formula; symmetry; case; theory; remark; ⁶⁹Ga A-tensor eigenvalue of least magnitude [MHz]; intermediate-magnitude principal value of the ⁶⁹Ga hyperfine tensor [MHz]; principal value of A(⁶⁹Ga) with the greatest magnitude [MHz]
wurtzite GaN; P63mc; Cu on Ga's site, charge +1, spin 3/2, about C3v symmetry, nucleus: Ga with 4 N at 1.94 to 1.95 Å, 5.51 Å from the atom with the most spin, mean of 3 alike; HSE06; the isotropic part lacks core polarization; -2.76; -3.18; -3.20